DFT results

With PBEsol, we obtain for Si: the Si(001) surface with 1 B, 2 Cl and 1 H added, structure 1e59b9 a ΔE vs. initial structure of 0.31 eV.

With DFT (r2SCAN), we obtain for Ge: germanium with 2 O added and 1 Ge removed, in charge state −2, structure f4db82 a ΔE vs. initial structure of 0.43 eV.

Calculations on HfO2: monoclinic HfO2 with 1 C and 4 H added, in charge state +2, structure d2ddad with PBEsol yield a ΔE vs. initial structure of -0.30 eV.

Calculations on SiO2: α-quartz with 1 F, 2 Ge and 2 O added, and 2 Si removed, in charge state −1, structure 7e777a with PBEsol yield a ΔE vs. initial structure of -0.80 eV.